Calculated properties

monoclinic Cl6Cr2Mg (C2/m); LDA; net magnetic moment μ: 0.9 μB/atom
orthorhombic C2FeSc (Amm2), (001) biaxial strain, ε = +0.8%; HSE06; net magnetic moment μ: 0.5 μB/atom
tetragonal C2Cr2Hf3N3 (I4mm); M06-SX; net magnetic moment μ: 0.6 μB/atom
rhombohedral Mn4Pt3 (R3), pressurized to 20 GPa; HSE12s (remark: not the ground state); net magnetic moment μ: 2.6 μB/atom
Mn6NiBi2 (P-62m); r2SCAN (remark: not the ground state; doubtful: it relaxed to a cell whose proportions differ from the given one's by over 8%); net magnetic moment μ: 2.8 μB/atom
Co3AuSn2 (P-3m1), spins alternating (11-20) planes; r2SCAN; net magnetic moment μ: 0.0 μB/atom
HfCr4Al3 (P4/mmm); HSE06 (remark: doubtful: it relaxed to a cell whose proportions differ from the given one's by over 8%); net magnetic moment μ: 1.6 μB/atom
ScTi2VO6 (R3); MS0 (remark: doubtful); net magnetic moment μ: 0.2 μB/atom